Computed values

Compound; Method; Remark; Result
F-43m TaRuSb(110) on F-43m AlSb(110); r2SCAN+rVV10; -; "interfacial work of separation 2.29 J/m²; closest atomic contact across the interface 2.67 Å; dipole potential step across the interface 0.20 eV"
Cu3Au(111) on Na2O(110) (antifluorite structure); r2SCAN+rVV10; this method failed a lab check: a work of adhesion's change between two substrates; "interfacial work of separation 1.12 J/m²; min(W_sep, 2γ_metal) 1.12 J/m²; equilibrium wetting angle θ_eq 108 °"
beryllium(0001)/aluminium diboride-structured yttrium diboride (10−11) interface; r2SCAN+rVV10; -; "interfacial work of separation 2.50 J/m²; min(W_sep, 2γ_metal) 2.50 J/m²; equilibrium wetting angle θ_eq 75 °; interfacial spacing d 1.91 Å"
yttrium dihydride (111) (Fm-3m)/barium hexafluorotitanate (11-20) (R-3m) interface; r2SCAN+rVV10; this method failed a lab check: work of separation; interfacial work of separation 0.92 J/m²
lead selenide (100) (Fm-3m)/cobalt(II) oxide (100) (Fm-3m) interface; r2SCAN+rVV10; -; "interfacial work of separation 0.88 J/m²; closest atomic contact across the interface 2.75 Å; dipole potential step across the interface -0.25 eV"
Pnnm RuP2(101) on Pnma Mg2SiO4(101); r2SCAN+rVV10; -; "interfacial work of separation 1.27 J/m²; closest atomic contact across the interface 1.71 Å; dipole potential step across the interface 1.73 eV"
tungsten carbide (11-20) (P-6m2)/BaAgSb(0001) (P63/mmc) interface; r2SCAN+rVV10; this method failed a lab check: work of separation; interfacial work of separation 1.04 J/m²
Co2FeSi(110) (Fm-3m)/HgCdTe2(100) (P-4m2) [zincblende (110)] interface; r2SCAN+rVV10; this method failed a lab check: work of separation; interfacial work of separation 1.48 J/m²
ScPd3(110) (Pm-3m)/rubidium auride oxide (110) (Pm-3m) interface; r2SCAN+rVV10; this method failed a lab check: work of separation; interfacial work of separation 1.53 J/m²
Cu2SnTe3(101) (Imm2)/cobalt(111) (Fm-3m) interface; r2SCAN+rVV10; -; "interfacial work of separation 1.88 J/m²; closest atomic contact across the interface 2.46 Å; contact potential difference V_CPD -0.78 eV"
P3121 GaPO4(0001) on P63mc BeO(11-20); r2SCAN+rVV10; -; "interfacial work of separation 1.24 J/m²; closest atomic contact across the interface 1.61 Å; dipole potential step across the interface 1.89 eV"
zinc tin arsenide (110) (I-42d)/zinc selenide (110) (F-43m) interface; r2SCAN+rVV10; -; "interfacial work of separation 1.25 J/m²; minimum atom–atom separation across the interface 2.39 Å; potential energy step across the interfacial dipole layer -0.10 eV"